Simulation summary

At the PBE0@PBE level, orthorhombic ordered Cd0.25Zn0.75S0.5Te0.5 (Cmm2) (+1% axial strain in the [001] direction) shows a computed lowest direct bandgap of 2.189 eV.